First-principles data

GGA-PBEsol predicts that cubic nickel monoantimonide (space group F-43m) has a density of states N(E) averaged over approximately EF ± 0.2 eV of 0.805 states/eV per atom, an average vF of 7.012 10⁵ m/s and an energy relative to the P63/mmc phase of 547.2 meV per atom.
GGA-PBE predicts that MnAl (space group Pm-3m) (+3% shear strain between [110] and [001]) has a density of states N(E) averaged over approximately EF ± 0.2 eV of 0.981 states/eV per atom, an average vF of 2.682 10⁵ m/s, a spin polarization near EF of -82.81 %, a largest local magnetic moment (spin contribution) of 1.844 μ_B, an E_strained − E_unstrained of 3.150 meV per atom and a shear stress of 2.714 GPa. Experimentally, unstrained MnAl (τ, P4/mmm) has an ordered moment of 1.94 μB (for Mn).
vdW-DF-cx gives hexagonal Be5Sc (space group P6/mmm) a density of states N(E) averaged over approximately EF ± 0.2 eV of 0.259 states/eV per atom.
r²SCAN+D3(BJ) gives orthorhombic SrGa2Al2 (space group Imm2) a density of states N(E) averaged over approximately EF ± 0.2 eV of 0.195 states/eV per atom.